Calculated properties

formula  symmetry  system  functional  result
pyrochlore Bi2Sn2O7  Fd-3m  (411) surface  DFT (r2SCAN)  surface energy 1.40 J/m²
Ga(100) (Cmce) on top of PtSn2(111) (Fm-3m)  -  -  r2SCAN+rVV10  work of separation 1.11 J/m²; shortest distance across 2.73 Å; contact potential 0.220 eV